Crystal	Symmetry	Functional	Remark	Formation energy from the elements [eV atom⁻¹]
Sc<sub>4</sub>N<sub>2</sub>O<sub>3</sub>	C2/m	mBEEF	doubtful: it includes the strain energy of another functional's geometry	-2.86
IrAu<sub>8</sub>	I4/mmm	HSE06	doubtful: it includes the strain energy of another functional's geometry	0.18